Within r2SCAN+rVV10, monoclinic ZrO₂, space group P21/c, with Sr on 3.12% and Nb on 6.25% of cation sites (relaxed lattice parameters and positions (zero stress), one Zr₂₉Nb₂SrO₆₄ SQS, no configurational averaging) is found to have a monoclinic angle of 99.0 degrees and a volume per cation site of 35.07 Å³.
Mg-doped monoclinic Hf₀.₇₅Zr₀.₂₅O₂ (P21/c) with Mg on 3.12% of cation sites and charge-compensating vacancies on 1.56% of O sites (relaxed lattice parameters and positions (zero stress), one Hf₂₃Zr₈MgO₆₃ SQS, no configurational averaging) was studied in r2SCAN+rVV10, where its monoclinic angle equals 99.3 degrees and its volume per cation site equals 34.44 Å³.
Within r2SCAN+rVV10, m-ZrO₂ (space group P21/c) with substitutional Sc at 3.12% of cation sites and H at 1.56% of anion sites (relaxed lattice parameters and positions (zero stress), one Zr₃₁ScO₆₃H SQS, no configurational averaging) is found to have a monoclinic angle of 99.3 degrees and a volume per cation site of 35.02 Å³.
Within r2SCAN+rVV10, monoclinic Hf₀.₅Zr₀.₅O₂, space group P21/c, with Y on 6.25% and P on 6.25% of cation sites (relaxed lattice parameters and positions (zero stress), one Hf₁₄Zr₁₄Y₂P₂O₆₄ SQS, no configurational averaging) is found to have a monoclinic angle of 99.9 degrees and a volume per cation site of 35.29 Å³.
Sc-doped monoclinic Hf₀.₂₅Zr₀.₇₅O₂ (P21/c) with Sc on 12.5% of cation sites and charge-compensating vacancies on 3.12% of O sites (relaxed lattice parameters and positions (zero stress), one Zr₂₁Hf₇Sc₄O₆₂ SQS, no configurational averaging) was studied in r2SCAN+rVV10, where its monoclinic angle equals 99.3 degrees and its volume per cation site equals 34.80 Å³.